With PBE+D3(BJ), we obtain for the (0001) surface of alpha-quartz SiO2 (9.1-Å-thick slab) an electron affinity of 4.6 eV. Experimentally, SiO2 (amorphous) has an electron affinity of 0.9 eV (298 K).